| crystal | case | method | remark | result |
|---|---|---|---|---|
| InGaZnO₄ in the amorphous state | O atom (bonded to 2 In, 1 Ga and 1 Zn; 3.35 Å from the defect) at an O vacancy (charge +2; the missing O was bonded to 1 In, 1 Ga and 1 Zn; nearest metals Ga at 2.3 Å, In at 2.5 Å, Zn at 2.7 Å, Ga at 2.7 Å and Ga at 3.2 Å) | LAK on r²SCAN geometries | such values missed their lab check; a learned potential made the glass | ¹⁷O quadrupole coupling constant (C_Q) 2.14 MHz |
| a-InZnO (In:Zn = 1:5) | O atom (bonded to 2 In and 2 Zn at 2.08 to 2.21 Å), defect-free, quenched sample 1 | DFT (r2SCAN) | such values missed their lab check; a learned potential made the glass | ¹⁷O quadrupole coupling constant (C_Q) 3.40 MHz; EFG tensor asymmetry 0.46 |
| amorphous phase of In-Ga-Zn-O with 4:2:3 cation stoichiometry | O atom (bonded to 2 In, 1 Ga and 1 Zn; 2.81 Å from the defect) at an O vacancy holding one H (charge -1; as H on metal; the missing O was bonded to 3 In; nearest metals In at 1.7 Å, In at 2.1 Å, In at 2.3 Å, Ga at 3.0 Å and Zn at 3.1 Å) | DFT (r2SCAN) | such values missed their lab check; a learned potential made the glass; it may ionize in a larger cell; metals trap two of the electrons, and in HSE06 such forms are almost never as stable as charge +1 | ¹⁷O quadrupole coupling constant (C_Q) 2.69 MHz; EFG tensor asymmetry 0.74 |
| amorphous In-Ga-Zn oxide (In:Ga:Zn = 2:1:1) | O atom (bonded to 2 In and 1 Ga at 1.93 to 2.17 Å), defect-free, quenched sample 1 | HSE06 on r²SCAN geometries | such values missed their lab check; a learned potential made the glass | ¹⁷O quadrupole coupling constant (C_Q) 3.07 MHz |
| Ga₂O₃ in the amorphous state | O atom (bonded to 3 Ga; 3.40 Å from the defect) at interstitial H (charge -1; as H on metal; nearest metals Ga at 1.5 Å, Ga at 2.9 Å, Ga at 2.9 Å, Ga at 3.0 Å and Ga at 3.3 Å) | DFT (r2SCAN) | such values missed their lab check; a learned potential made the glass; usually not the lowest form at this charge | ¹⁷O quadrupole coupling constant (C_Q) 5.94 MHz; EFG tensor asymmetry 0.58 |
| amorphous phase of In-Ga-Zn-O with 1:3:2 cation stoichiometry | O atom (bonded to 1 Ga and 2 Zn; 2.59 Å from the defect) at interstitial H (charge -1; as a hydroxyl; nearest metals Ga at 2.3 Å, Zn at 2.6 Å, Ga at 2.7 Å, Zn at 2.9 Å and Zn at 3.3 Å) | DFT (r2SCAN) | such values missed their lab check; a learned potential made the glass; metals trap two of the electrons, and in HSE06 such forms are almost never as stable as charge +1 | ¹⁷O quadrupole coupling constant (C_Q) 5.01 MHz; EFG tensor asymmetry 0.79 |
| amorphous phase of In-Ga-Zn-O with 2:3:1 cation stoichiometry | O atom (bonded to 3 In; 3.72 Å from the defect) at interstitial H (charge -1; as a hydroxyl; nearest metals Zn at 2.4 Å, In at 2.5 Å, In at 2.5 Å, In at 2.6 Å and In at 2.9 Å) | DFT (r2SCAN) | such values missed their lab check; a learned potential made the glass; metals trap two of the electrons, and in HSE06 such forms are almost never as stable as charge +1; includes a lasting rearrangement of the glass | ¹⁷O quadrupole coupling constant (C_Q) 6.37 MHz; EFG tensor asymmetry 0.40 |
| amorphous In-Ga-Zn oxide (In:Ga:Zn = 2:1:2) | O atom (bonded to 3 Zn; 2.51 Å from the defect) at interstitial H (charge -1; as H on metal; nearest metals Zn at 1.5 Å, Zn at 1.9 Å, Zn at 2.3 Å, In at 2.7 Å and Zn at 3.3 Å) | LAK on r²SCAN geometries | such values missed their lab check; a learned potential made the glass; usually not the lowest form at this charge; includes a lasting rearrangement of the glass | ¹⁷O quadrupole coupling constant (C_Q) 3.46 MHz |